First-principles data

We ran LAK on r2SCAN geometries on an In atom (bonded to 5 O; to 6 O without the defect; 2.30 Å from the defect) at an O vacancy (charge 0; the missing O was bonded to 3 In; nearest metals In at 1.8 Å, In at 2.3 Å, In at 2.3 Å, Ga at 3.6 Å and Zn at 3.6 Å) in low-density non-crystalline InGaZnO4 (mass density 5.53 g/cm³) (remark: such values missed their lab check, which had only other elements; a learned potential made the glass) and found that its quadrupole coupling C_Q of ¹¹⁵In is -235 MHz.
We ran HSE06 on r2SCAN geometries on an In atom (bonded to 5 O at 2.05 to 2.34 Å) in amorphous In2O3 (a-In2O3) (quenched, defect-free, sample ID 2) (remark: such values missed their lab check, which had only other elements; a learned potential made the glass) and found that its quadrupole coupling C_Q of ¹¹⁵In is -297 MHz.
When an In atom (bonded to 5 O at 2.06 to 2.27 Å) in a-InGaO (In:Ga = 3:1) (quenched, defect-free, sample ID 2) is calculated with r2SCAN with semicore states (remark: such values missed their lab check, which had only other elements; a learned potential made the glass), the quadrupole coupling C_Q of ¹¹⁵In is -281 MHz.
When an In atom (bonded to 6 O at 2.09 to 2.53 Å) in amorphous mixed oxide of indium, gallium and zinc in the atomic proportions 2:1:1 (quenched, defect-free, sample ID 2) is calculated with r2SCAN with semicore states (remark: such values missed their lab check, which had only other elements; a learned potential made the glass), the quadrupole coupling C_Q of ¹¹⁵In is -251 MHz.
When an In atom (bonded to 4 O and 1 H; to 5 O without the defect; 1.83 Å from the defect) at an O vacancy holding one H (charge -1; as H on metal; the missing O was bonded to 2 In, 1 Ga and 1 Zn; nearest metals Ga at 1.8 Å, In at 1.9 Å, Zn at 2.6 Å, In at 3.0 Å and Ga at 3.6 Å) in amorphous In-Ga-Zn oxide (In:Ga:Zn = 1:3:2) is calculated with r2SCAN (remark: such values missed their lab check, which had only other elements; a learned potential made the glass; it may ionize in a larger cell; metals trap two of the electrons, and in HSE06 such forms are almost never as stable as charge +1), the quadrupole coupling C_Q of ¹¹⁵In is 181 MHz and the field-gradient asymmetry η is 0.65.
When an In atom (bonded to 6 O; 2.50 Å from the defect) at interstitial H (charge +1; as a hydroxyl; nearest metals Zn at 2.3 Å, In at 2.4 Å, In at 2.5 Å, Zn at 2.6 Å and In at 3.0 Å) in amorphous mixed oxide of indium, gallium and zinc in the atomic proportions 5:1:6 is calculated with HSE06 on r2SCAN geometries (remark: such values missed their lab check, which had only other elements; a learned potential made the glass), the quadrupole coupling C_Q of ¹¹⁵In is -100 MHz.
When an In atom (bonded to 6 O; 3.83 Å from the defect) at an O vacancy (charge +2; the missing O was bonded to 1 In and 3 Zn; nearest metals Zn at 1.9 Å, In at 2.1 Å, Zn at 2.2 Å, Zn at 3.1 Å and Zn at 3.2 Å) in a-InZnO (In:Zn = 1:1) is calculated with r2SCAN (remark: such values missed their lab check, which had only other elements; a learned potential made the glass), the quadrupole coupling C_Q of ¹¹⁵In is -115 MHz and the field-gradient asymmetry η is 0.86.
When an In atom (bonded to 5 O at 2.04 to 2.30 Å) in amorphous In-Ga-Zn oxide (In:Ga:Zn = 10:1:1) (defect-free, quenched sample 4) is calculated with HSE06 on r2SCAN geometries (remark: such values missed their lab check, which had only other elements; a learned potential made the glass), the quadrupole coupling C_Q of ¹¹⁵In is -361 MHz.
When an In atom (bonded to 5 O; 3.89 Å from the defect) at an O vacancy (charge +2; the missing O was bonded to 4 In; nearest metals In at 2.2 Å, In at 2.4 Å, In at 2.4 Å, In at 2.4 Å and Zn at 3.6 Å) in amorphous mixed oxide of indium, gallium and zinc in the atomic proportions 5:1:3 is calculated with r2SCAN (remark: such values missed their lab check, which had only other elements; a learned potential made the glass; the sign means little, as η is near 1), the quadrupole coupling C_Q of ¹¹⁵In is 204 MHz and the field-gradient asymmetry η is 0.92.
We ran HSE06 on r2SCAN geometries on an In atom (bonded to 6 O; to 5 O without the defect; 3.32 Å from the defect) at an O vacancy (charge +2; the missing O was bonded to 3 In and 1 Zn; nearest metals In at 2.4 Å, In at 2.6 Å, Zn at 2.6 Å, In at 2.7 Å and In at 3.3 Å) in amorphous mixed oxide of indium, gallium and zinc in the atomic proportions 4:1:1 (remark: such values missed their lab check, which had only other elements; a learned potential made the glass) and found that its quadrupole coupling C_Q of ¹¹⁵In is 236 MHz.
When an In atom (bonded to 5 O; 3.95 Å from the defect) at an O vacancy holding one H (charge +1; as H on metal; the missing O was bonded to 1 In and 3 Zn; nearest metals Zn at 1.9 Å, Zn at 1.9 Å, Zn at 1.9 Å, In at 2.4 Å and Zn at 3.4 Å) in amorphous mixed oxide of indium, gallium and zinc in the atomic proportions 1:1:4 is calculated with LAK on r2SCAN geometries (remark: such values missed their lab check, which had only other elements; a learned potential made the glass), the quadrupole coupling C_Q of ¹¹⁵In is 127 MHz.
When an In atom (bonded to 6 O at 2.12 to 2.34 Å) (the higher in coupling of 2 such) in amorphous mixed oxide of indium, gallium and zinc in the atomic proportions 2:2:1 (quenched, defect-free, sample ID 7) is calculated with HSE06 on r2SCAN geometries (remark: such values missed their lab check, which had only other elements; a learned potential made the glass), the quadrupole coupling C_Q of ¹¹⁵In is 172 MHz.
We ran LAK on r2SCAN geometries on an In atom (bonded to 6 O; 2.07 Å from the defect) at an O vacancy (charge +2; the missing O was bonded to 4 In; nearest metals In at 2.1 Å, In at 2.2 Å, In at 2.5 Å, In at 2.7 Å and Ga at 3.7 Å) in amorphous In-Ga oxide (In:Ga = 1:1) (remark: such values missed their lab check, which had only other elements; a learned potential made the glass) and found that its quadrupole coupling C_Q of ¹¹⁵In is 103 MHz.
We ran r2SCAN on an In atom (bonded to 5 O; 2.10 Å from the defect) at an O vacancy (charge +2; the missing O was bonded to 2 In, 1 Ga and 1 Zn; nearest metals Ga at 2.0 Å, In at 2.1 Å, In at 2.5 Å, Zn at 2.6 Å and Zn at 3.2 Å) in amorphous mixed oxide of indium, gallium and zinc in the atomic proportions 4:2:3 (remark: such values missed their lab check, which had only other elements; a learned potential made the glass) and found that its quadrupole coupling C_Q of ¹¹⁵In is -238 MHz and its field-gradient asymmetry η is 0.42.
We ran LAK on r2SCAN geometries on an In atom (bonded to 6 O; 2.57 Å from the defect) at an O vacancy holding two H (charge +2; as one H on metal and a hydroxyl; the missing O was bonded to 4 In and 1 Zn; nearest metals Zn at 2.0 Å, In at 2.3 Å, In at 2.6 Å, In at 2.7 Å and In at 2.8 Å) in a-InZnO (In:Zn = 5:1) (remark: such values missed their lab check, which had only other elements; a learned potential made the glass; the sign means little, as η is near 1) and found that its quadrupole coupling C_Q of ¹¹⁵In is 160 MHz.